Computed values

| Compound | Symmetry | System | Functional | Remark | Result |
|---|---|---|---|---|---|
| Ag2TeI6 | - | Bi substituting for Te in a sheet, 1 in 4 | PBEsol+D3 | - | WF 5.7 eV |
| Au3In4Sb2 | Immm, no. 71 | (0 1 0) facet, 9.4 Å slab | DFT-r2SCAN | - | WF 4.5 eV |
| Sc2MoO6 | P42/mnm, no. 136 | neutral scandium vacancy, 36-atom supercell, elemental reference states | SOGGA | doubtful: it includes the strain energy of another functional's geometry | ΔEf 12.9 eV |
| CaB2NbO6 | R-3, no. 148 | neutral lithium interstitial, 40-atom supercell, elemental reference states | PET-OMAD-S (machine-learned potential) | - | ΔEf 0.7 eV |